Calculated properties

ScNi2Zn [P4/mmm], neutral Ni vacancy, 32-atom cell / r2SCAN / density of states within about 0.4 eV of the Fermi energy 0.425 states/eV per atom
SnGe4C [Cm, no. 8], (010) slab, 7.6 Å thick layer / PET-OMAD-S (machine-learned potential) / surface energy σ 0.83 J/m^2
MgAg2SnTe4 [I-4], Cd substituting for Ag (site 2 of 2), 1 in 8 / HSE06 (remark: doubtful) / calculated widest band gap in the vicinity of the Fermi level 0.866 eV
GaBiO4 [Cmmm, no. 65] / r2SCAN / unit cell dimension a 6.566 Å / unit-cell edge length b 6.697 Å / lattice parameter c 3.227 Å
Pt2NiCu3 [I41/amd, no. 141], (001) slab, 22.0 Å thick layer / r2SCAN+rVV10 / density of states within about 0.2 eV of the Fermi energy 0.858 states/eV per atom
CdHg4ZnS6 [Cm, no. 8], (010) slab, 18.4 Å thick layer / LDA (remark: doubtful: it includes the strain energy of another functional's geometry) / surface energy σ 0.35 J/m^2
LuNbO4 [C2/m, no. 12], (001) slab, 13.5 Å thick layer / HSE06 / calculated min. direct gap 5.201 eV
BaAuSn [P-6m2] / r2SCAN (remark: doubtful: it relaxed to a cell whose proportions differ from the given one's by over 8%) / Debye temperature derived from elastic moduli 141.3 K
wurtsalt ZnZrN2 [P3m1], Si substituting for N (6-fold site), 1 in 18 / r2SCAN / substitution energy E_sub 4.27 eV
Rh3Ni2CuAl6 [C2/m, no. 12] / PBEsol / Debye temperature derived from elastic moduli 432.8 K
ordered ZnS0.4Te0.6 [I-4m2, no. 119], (100) slab, 4.1 Å thick layer / PET-OMat-S (machine-learned potential) / surface energy σ 0.20 J/m^2
Si4CGe3 [P3m1], B substituting for C, 1 in 4 / PBEsol / substitution energy E_sub -1.24 eV